## a-InGaZnO₄ with 6.9 surface OH sites per nm², band of the W-F stretch of F bonded to W (mixed with the bend of OH bonded to two Zn; the lower in wavenumber of 2 such; 2 modes per cell) at the reacting site after the step O-H* + WF6 → O-WF5* + HF, 1.2 nm² cell
rev-vdW-DF2 results
remark: such values missed their lab check in r2SCAN+rVV10; one small patch, and a learned potential made the glass; the product may have lower forms
intensity-weighted mean harmonic frequency: 623 cm^-1

## bare Mo(110), band of the symmetric N-C stretch of CH3 bonded to N (one mode per cell) at the reacting site before the step NMe2* → NMe* + CH3* (earlier: NMe2 is adsorbed alone), 1.1 nm² cell
PBEsol results
remark: such values missed their lab check in r2SCAN+rVV10
harmonic wavenumber: 913 cm^-1

## (0001) surface of β-Si₃N₄ bearing 6.0 NH₂ and 6.0 NH per square nanometer, band of the wag of NH2 bonded to Hf and Si (the lower in wavenumber of 2 such; one mode per cell) at the reacting site before the step N-HfCl(NH2)2* + NH3 → N-Hf(NH2)3* + HCl (earlier: HfCl4 binds at N-H and loses Cl as HCl, then NH3 replaces the grafted group's Cl with NH2, releasing HCl (twice)), 1.5 nm² cell
rev-vdW-DF2 results
remark: such values missed their lab check in r2SCAN+rVV10
harmonic wavenumber: 826 cm^-1

## Q³ α-cristobalite SiO₂(101) surface (4.9 SiOH nm⁻²), band of the bend of OH bonded to Si (the lower in wavenumber of 2 such; one mode per cell) at the reacting site after the step Hf-O-H* + InMe3 → Hf-O-InMe2* + CH4 (earlier: HfCl4 binds at O-H and loses Cl as HCl, then H2O replaces the grafted group's Cl with OH, releasing HCl (three times)), 1.6 nm² cell
r2SCAN+rVV10 results
remark: such values missed their lab check in r2SCAN+rVV10; the product may have lower forms
harmonic wavenumber: 1032 cm^-1

## H/Si(100)-(2×1) at 1 ML coverage (one H on each dimerized Si), band of the bend of CH bonded to two C and Hf (mixed with the C-C stretch of CH bonded to two C and Hf; the highest in wavenumber of 6 such; one mode per cell) at the reacting site after the step Si-H* + Hf(MeCp)2Me(OMe) → Si-Hf(MeCp)2(OMe)* + CH4, 1.2 nm² cell
rev-vdW-DF2 results
remark: the product may have lower forms
harmonic wavenumber: 1396 cm^-1

## 4H-SiC (space group P63mc), S on C's site next to interstitial N, 4H polytype, charge +1, C1 symmetry, local vibrational mode: the 2nd highest of 2 found about its light atoms
PBEsol at r2SCAN's lattice results
remark: may lie within the host's longitudinal optical band
harmonic wavenumber: 965 cm^-1

## CuAu-I ordered InGaAs2 (space group P-4m2), Si on Ga's site next to a vacancy of In, In and Ga in alternate (001) planes (the real alloy is mostly random), charge 0, C1 symmetry, local vibrational mode: the 3rd highest of 3
r2SCAN results
remark: a nearby empty level may soften the modes too much
harmonic wavenumber: 333 cm^-1
harmonic wavenumber for a supercell of 64 lattice sites with single-k-point sampling: 330 cm^-1
harmonic frequency with the defect's ²⁸Si replaced by ³⁰Si: 324 cm^-1

## hydroxylated monoclinic HfO₂(-111) slab carrying 2.3 bridging and 2.3 terminal OH groups per square nanometer, band of the antisymmetric Hf-O stretch of O bonded to two Hf (one mode per cell) at the reacting site before the step (O)2HfCl2* + H2O → (O)2HfCl(OH)* + HCl (earlier: HfCl4 binds at O-H and loses Cl as HCl, then the grafted group loses Cl as HCl to another O-H), 1.3 nm² cell
rev-vdW-DF2 results
remark: such values missed their lab check in r2SCAN+rVV10
harmonic wavenumber: 746 cm^-1

## rhombohedral lanthanum aluminum oxide (space group R-3c), hydrogen–fluorine defect pair (Hᵢ–F(O)), charge 0, C1 symmetry, local vibrational mode: the 2nd highest of 3
r2SCAN results
harmonic wavenumber: 1391 cm^-1
harmonic wavenumber for a supercell of 80 lattice sites with single-k-point sampling: 1412 cm^-1
harmonic frequency with the defect's H replaced by D: 1001 cm^-1

## diamond-cubic Ge (space group Fd-3m), B on Ge's site next to interstitial F, at the measured lattice, charge 0, Cs symmetry, local vibrational mode: the 3rd highest of 4
HSE06 results
harmonic wavenumber for a supercell of 64 lattice sites with single-k-point sampling: 568 cm^-1

## cubic yttrium(III) oxide (space group Ia-3), hafnium–aluminum defect pair (Hf(Y)–Al(Y)), charge 0, C1 symmetry, local vibrational mode: the highest of 2 found about its light atoms, mainly a stretch of O-Al
PBEsol at r2SCAN's lattice results
remark: its lab check passed, but had no case like this
harmonic wavenumber: 656 cm^-1

## bare Al(111), band of the rock of CH3 bonded to C (4 modes per cell) at the reacting site after the step Ru(dmbd)(CO)3 → Ru(dmbd)(CO)2* + CO* (dmbd = 2,3-dimethylbutadiene), 1.1 nm² cell
rev-vdW-DF2 results
remark: such values missed their lab check in r2SCAN+rVV10; the product may have lower forms
intensity-weighted mean harmonic frequency: 993 cm^-1

## zinc-blende indium monophosphide (space group F-43m), oxygen–nitrogen defect pair (O(P)–N(P)), charge -1, C1 but nearly Cs symmetry, local vibrational mode: the 3rd highest of 5
HSE06 at r2SCAN's lattice results
harmonic wavenumber for a supercell of 64 lattice sites with single-k-point sampling: 439 cm^-1

## bare Ru(0001), band of the rock of CH3 bonded to N (2 modes per cell) at the reacting site after the step NMe2* → NMe* + CH3* (earlier: NMe2 is adsorbed alone), 1.0 nm² cell
r2SCAN+rVV10 results
remark: such values missed their lab check in r2SCAN+rVV10; the product may have lower forms
intensity-weighted mean harmonic frequency: 1093 cm^-1
ω_harm (D in place of H): 866 cm^-1

## NH₂/H-terminated AlN(10-10) (one NH₂ on each surface Al, one H on each surface N), band of the symmetric Hf-N stretch of NH2 bonded to Hf (one mode per cell) at the reacting site before the step N-H* + N-Hf(NH2)3* → (N)2Hf(NH2)2* + NH3 (earlier: HfCl4 binds at N-H and loses Cl as HCl, then NH3 replaces the grafted group's Cl with NH2, releasing HCl (three times)), 0.9 nm² cell
r2SCAN+rVV10 results
harmonic wavenumber: 594 cm^-1
ω_harm (D in place of H): 555 cm^-1

## hydroxylated (0001) face of wurtzite-phase ZnO with bridging OH at an areal density of 5.6 nm⁻², band of the Mo-O stretch of OH bonded to Mo and Zn (mixed with the skeletal bend at Zn bonded to four O; one mode per cell) at the reacting site after the step O-H* + MoO2Cl2 → O-MoO2Cl* + HCl, 1.1 nm² cell
rev-vdW-DF2 results
remark: such values missed their lab check in r2SCAN+rVV10; the slab has an unscreened polarization field; the product may have lower forms
harmonic wavenumber: 467 cm^-1

## hydroxylated α-Al₂O₃(0001) (15.3 bridging OH/nm²), gain peak (mostly the bend of OH bonded to two Al and Ti; the lower in wavenumber of 2 such) in the infrared difference spectrum (after less before, reacting groups only, field normal to the surface, 20 cm-1 line width) of the step O-SiMe3* + TiCl4 → O-TiCl3* + SiMe3Cl (earlier: SiMe3(NMe2) binds at O-H and loses NMe2 as HNMe2), 1.4 nm² cell
r2SCAN+rVV10 results
remark: such values missed their lab check in r2SCAN+rVV10; the product may have lower forms
harmonic wavenumber: 1097 cm^-1

## 2H-tungsten(IV) sulfide, carbon replacing sulfur, 2H polytype, at the measured lattice, charge -2, C3v symmetry, local vibrational mode: the 2nd highest of 3
HSE06 results
harmonic wavenumber: 629 cm^-1

## zinc-blende gallium monoarsenide (space group F-43m), beryllium–arsenic defect pair (Be(Ga)–As(Ga)), charge 0, Cs symmetry, local vibrational mode: the highest of 3
PBEsol at r2SCAN's lattice results
harmonic wavenumber for a supercell of 64 lattice sites with single-k-point sampling: 474 cm^-1

## hydroxylated h-La₂O₃(0001) (10.0 OH nm⁻²), gain peak (mostly the O-H stretch of weakly hydrogen-bonded OH bonded to three La; the highest in wavenumber of 3 such) in the infrared difference spectrum (after less before, reacting groups only, field normal to the surface, 20 cm-1 line width) of the step O-H* + HfCl4 → O-HfCl3* + HCl, 1.2 nm² cell
r2SCAN+rVV10 results
remark: such values missed their lab check in r2SCAN+rVV10; one of several forms of this termination; the product may have lower forms
harmonic wavenumber: 3788 cm^-1

## wurtzite GaN (space group P63mc), Sn on Ga's site next to interstitial F, charge +1, C1 symmetry, local vibrational mode: the 3rd highest of 3, mainly a stretch of Ga-F, in a phonon gap
HSE06 at r2SCAN's lattice results
remark: its lab check passed, but had no case like this
harmonic wavenumber: 434 cm^-1

## clean Ir(111) surface, band of the bend of CH bonded to two C, Ir and Ru (mixed with the C-C stretch of CH bonded to two C and Ru; wag of CH2 bonded to C and Ir; the highest in wavenumber of 3 such; one mode per cell) at the reacting site after the step Ru(EtCp)2 → C14H17Ru* + H* (Ru(EtCp)2 dissociates at a C-H bond of an ethyl's CH3), 1.0 nm² cell
rev-vdW-DF2 results
remark: such values missed their lab check in r2SCAN+rVV10; the product may have lower forms
harmonic wavenumber: 1136 cm^-1

## otherwise H-covered Si0.25Ge0.75(001)-2×1, band of the antisymmetric stretch of H bonded to B and Si (mixed with the symmetric stretch of H bonded to B and Si; one mode per cell) at the reacting site after the step B2H6(g) → BH3* + BH3(g) (at the two atoms of one dimer (bare Si and bare Si)), 2.5 nm² cell
PBEsol results
remark: the product may have lower forms
harmonic wavenumber: 1402 cm^-1

## rock-salt magnesium monoxide, hydrogen–titanium defect pair (Hᵢ–Ti(Mg)), charge 0, C3v symmetry, local vibrational mode: the highest of 2, mainly a stretch of Ti-H
r2SCAN results
harmonic wavenumber: 2055 cm^-1
harmonic frequency with the defect's H replaced by D: 1469 cm^-1

## zinc-blende ZnSe (space group F-43m), In on Zn's site next to Li on Zn's site, charge 0, Cs symmetry, local vibrational mode: the 3rd highest of 3, mainly a stretch of Se-Li
r2SCAN results
harmonic wavenumber: 367 cm^-1
harmonic wavenumber for a supercell of 64 lattice sites with single-k-point sampling: 368 cm^-1
harmonic vibrational wavenumber after ⁷Li → ⁶Li substitution of the defect Li atom: 395 cm^-1